Al3Ga2P3Se3 (space group Pmm2) | HSEsol | average volume per atom: 22.0 Å³ per atom
Ru3AgCu2 (space group P4/mmm) | DFT-PBEsol | ΔH_f: 0.50 eV atom⁻¹
CdGaAsS (space group R3m), biaxial ε_∥ = +2%, (0001) plane | GW (G₀W₀@HSE06) | calculated electronic band gap: 1.62 eV
orthorhombic PtSi (space group Pnma), +1.5% biaxial strain in the (100) plane | DFT-PBEsol | electronic DOS in a window of about ±0.2 eV centered on the Fermi energy: 0.243 states/eV per atom | E(ε) − E(0): 6.578 meV atom⁻¹ | mean in-plane stress (negative in compression): 4.499 GPa
beta-TeO3, +1.5% [0001] uniaxial strain | DFT-PBEsol | E(ε) − E(0): 1.482 meV atom⁻¹ | uniaxial normal stress (compression negative): 2.832 GPa
YPdAl2 (space group Cmcm) | DFT-PBEsol | electronic DOS in a window of about ±0.2 eV centered on the Fermi energy: 0.493 states/eV per atom | Hill shear modulus: 51.83 GPa | E_VRH: 132.5 GPa | Poisson's ratio (Voigt–Reuss–Hill average): 0.278 | polycrystalline longitudinal sound velocity: 5.501 km/s | S-wave velocity of the polycrystalline material: 3.050 km/s
TiRh2Zn (space group Pmmm) | DFT-PBEsol | ΔH_f: -0.75 eV atom⁻¹
La2IrGaSb (space group P4/mmm) | HISS | electronic DOS in a window of about ±0.2 eV centered on the Fermi energy: 0.442 states/eV per atom
CoPt3Al4 (space group R3) | DFT (r2SCAN) (remark: without LO-TO splitting) | ω_max(Γ): 372 cm⁻¹
BeCd3S2Se2 (space group R3m), biaxial ε_∥ = +0.5%, (10-10) plane | DFT (r2SCAN) | lattice constant c: 40.70 angstrom | D_calc: 4.870 g/cc | mean nearest-neighbor separation: 2.419 angstrom | shortest Cd–X distance (X in the first shell): 2.521 angstrom | largest Cd–ligand distance in the first coordination shell: 2.634 angstrom | (10-10) out-of-plane strain: -0.562 %
RuRhGa2 (space group P4/mmm) | BEEF-vdW | average volume per atom: 14.0 Å³ per atom
Hg4SSeTe2 (space group P-42m) | Stillinger-Weber (force field) (remark: without LO-TO splitting) | ω_max(Γ): 323 cm⁻¹